Crystal & Space group & System & Method & Remark & Electron effective mass [m_e] \\
\hline
Y$_{2}$MgGeO$_{6}$ & P4/mmm, tetragonal & - & PBEsol & - & 0.54 \\
LuCsS$_{2}$ & R$\bar{3}$m, rhombohedral & - & revPBE+D3(BJ) & - & 0.44 \\
KBBF (Be$_{2}$KBO$_{3}$F$_{2}$) & - & -0.75% biaxial strain in the (0001) plane & r2SCAN & - & 0.59 \\
TiBrCl & Imma & - & PBE & doubtful & 1.41 \\